First-principles data

## Lu-doped wurtzite AlN with Lu on 16.7% of cation sites, stress-free, one quasi-random Al40Lu8N48 cell, single domain
LDA results
remark: not checked against measurements
elastic tensor component C11: 329 GPa
elastic tensor component C12: 146 GPa
elastic tensor component C13: 128 GPa
elastic tensor component C33: 277 GPa
elastic tensor component C44: 99 GPa

## monoclinic (P21/c) Hf0.5Zr0.5O2 with Ce on 6.25% of the cation sites, clamped to the polar phase's (001) plane at +2% biaxial strain, in its own lowest orientation, one quasi-random Hf15Zr15Ce2O64 cell
r²SCAN+rVV10 results
effective coordination number of oxygen: 3.4
mean interatomic distance from O to its bonded neighbors: 2.142 Å

## sapphire (Al2O3), Co_i center, net spin 2 μB at charge +3 and 3 μB at charge +2, in a metastable form at charge +3
HSE06 results
remark: a lower electronic state was found
total mass-weighted distortion ΔQ (+3/+2): 1.28 amu^½ Å
largest shift in atomic position between the relaxed +3 and +2 charge states: 0.12 Å

## bilayer of H-WSTe (Te-W-S from the bottom) on WSe2 in AbA AcA stacking, sites lettered from the bottom, anions in capitals, strained to a common lattice
HSE06-D3(BJ) on r²SCAN+rVV10 geometries results
remark: not checked against measurements
potential step (top vacuum minus bottom vacuum): -1476.3 mV